{"compound": "a-Al2O3 slab with 7.2 surface OH per nm²", "system": "MoO2Cl2 adsorbed on a full inhibitor layer of benzotriazole (bound by benzotriazole + OH* → C6H4N3* + H2O; 3.6 per nm²), supercell area of 1.11 nm²", "method": "optB88-vdW//r2SCAN+rVV10", "remark": "not checked against measurements; one patch of a glass that a learned potential made; the slab has a lower form", "molecular adsorption energy (negative if bound) [eV]": -0.60}
{"compound": "clean (111) surface of copper", "system": "tricarbonyl(2,3-dimethylbutadiene)ruthenium adsorbed on a full inhibitor layer of acetic acid (bound by AcOH → C2H3O2* + ½ H2; 6.7 per nm²), less one molecule per cell,, supercell area of 1.48 nm²", "method": "optB88-vdW//r2SCAN+rVV10", "remark": "not checked against measurements; the inhibitors move aside, over an unknown barrier", "molecular adsorption energy (negative if bound) [eV]": -0.79}
{"compound": "a-Si3N4 surface bearing 4.3 NH2 groups and 4.3 NH groups per nm²", "system": "HfCl4 adsorbed on a full inhibitor layer of acetylacetone (enol) (bound by Hacac + NH2* → C5H7O2* + NH3; 3.4 per nm²), supercell area of 1.16 nm²", "method": "optB88-vdW//r2SCAN+rVV10", "remark": "not checked against measurements; one patch of a glass that a learned potential made; the slab has a lower form", "molecular adsorption energy (negative if bound) [eV]": -1.44}
{"compound": "clean (110) surface of tungsten", "system": "1,3-diisopropylimidazol-2-ylidene adsorbed, supercell area of 1.13 nm²", "method": "rev-vdW-DF2//r2SCAN+rVV10", "remark": "this method missed its lab check on desorption", "molecular adsorption energy (negative if bound) [eV]": -3.54}
{"compound": "a-SiO2 slab with 4.1 surface OH per nm²", "system": "bis(ethylcyclopentadienyl)ruthenium adsorbed on a full inhibitor layer of butyltrihydroxysilane (bound by Si(nBu)(OH)3 + H* → SiC4H11O2* + H2O; 2.8 per nm²), less one molecule per cell,, supercell area of 1.45 nm²", "method": "ωB97M-V//r2SCAN+rVV10", "remark": "not checked against measurements; one patch of a glass that a learned potential made; the slab has a lower form", "molecular adsorption energy (negative if bound) [eV]": -1.13}
{"compound": "Cu2O(100) with 5.6 bridging OH per nm² (a model of copper's native oxide)", "system": "MoCl5 adsorbed on a full inhibitor layer of butylphosphonic acid (bound by BuPO3H2 + OH* → PC4H10O3* + H2O; 5.6 per nm²), 1.43 nm² cell", "method": "rev-vdW-DF2//r2SCAN+rVV10", "remark": "not checked against measurements; the adsorbed precursor is ionized, so this holds only at about one per cell", "molecular adsorption energy (negative if bound) [eV]": -0.64}
{"compound": "Mo native oxide, modeled as a-MoO3 with 4.1 OH/nm²", "system": "tetrakis(dimethylamido)hafnium adsorbed on a full inhibitor layer of acetic acid (bound by AcOH + OH* → C2H3O2* + H2O; 4.1 per nm²), supercell area of 1.46 nm²", "method": "r2SCAN+rVV10", "remark": "not checked against measurements; a structure isn't fully relaxed; includes a rearrangement of the surface; one patch of a glass that a learned potential made; the reference layer relaxed to a lower form", "molecular adsorption energy (negative if bound) [eV]": -1.67}
{"compound": "hydroxylated m-ZrO2(-111) surface (4.5 bridging OH/nm²)", "system": "(ethylcyclopentadienyl)(pyrrolyl)ruthenium adsorbed, supercell area of 1.33 nm²", "method": "optB88-vdW//r2SCAN+rVV10", "remark": "not checked against measurements", "molecular adsorption energy (negative if bound) [eV]": -1.71}
{"compound": "pristine TiN(100)", "system": "H2 adsorbed on a full inhibitor layer of pyridine (bound by pyridine → C5H4N* + ½ H2; 4.5 per nm²), supercell area of 1.78 nm²", "method": "RPBE//r2SCAN+rVV10", "remark": "r2SCAN+rVV10 missed its lab check on layers' densities and losses", "molecular adsorption energy (negative if bound) [eV]": 0.25}
{"compound": "buckled-dimer p(2×2) phase of the clean (100) face of silicon", "system": "SiH4 adsorbed, supercell area of 1.18 nm²", "method": "rev-vdW-DF2//r2SCAN+rVV10", "remark": "this method missed its lab check on desorption", "molecular adsorption energy (negative if bound) [eV]": -0.39}
{"compound": "a-Ta2O5 slab with 4.7 surface OH per nm²", "system": "H2O adsorbed on a full inhibitor layer of (dimethylamino)trimethylsilane (bound by SiMe3(NMe2) + H* → SiC3H9* + C2H7N; 3.9 per nm²), supercell area of 1.27 nm²", "method": "rev-vdW-DF2//r2SCAN+rVV10", "remark": "r2SCAN+rVV10 missed its lab check on layers' densities and losses; one patch of a glass that a learned potential made; the slab has a lower form", "molecular adsorption energy (negative if bound) [eV]": -0.66}
{"compound": "bare Pt(111)", "system": "MoOCl4 adsorbed, 1.07 nm² cell", "method": "rev-vdW-DF2//r2SCAN+rVV10", "remark": "this method missed its lab check on desorption; its electronic state is in doubt", "molecular adsorption energy (negative if bound) [eV]": -1.79}